Computed values

Formula & System & Theory & Remark & Result \\
\hline
H-elimination step SiHN(C(CH$_{3}$)(NCH$_{3}$))(CH$_{3}$)(ad) → SiN(C(CH$_{3}$)(NCH$_{3}$))(CH$_{3}$)(ad) + H(ad) on Ru(10$\bar{1}$5) & - & harmonic transition-state theory on optB88-vdW//rev-vdW-DF2 & the same calculation in rev-vdW-DF2 missed its lab check on barriers & 200 °C forward rate constant, log10(k/s⁻¹) 13.0; 300 °C forward rate constant, log10(k/s⁻¹) 13.1; 400 °C forward rate constant, log10(k/s⁻¹) 13.1; 300 °C reverse rate constant per site at unit coverages, log10(k/s⁻¹) 6.5 \\
*Si$_{2}$H$_{6}$ → *SiH$_{3}$SiH$_{2}$ + *H on Mo(110) predosed with oxygen to 10.7 atoms nm⁻² & periodic surface cell of 1.12 square nanometres & harmonic transition-state theory on RPBE//rev-vdW-DF2 & the layer rearranges into a higher form than its reference, and a lower one may exist; an adsorbate has partly split; an adsorbed state may be short-lived; it may split as it lands; the layer has a lower arrangement that the search missed; the barrier may be too low, as DFT didn't follow the whole path; the reactant is unbound in this method, so this means little & 200 °C forward rate constant, log10(k/s⁻¹) 10.0; 300 °C forward rate constant, log10(k/s⁻¹) 10.7; 400 °C forward rate constant, log10(k/s⁻¹) 11.2 \\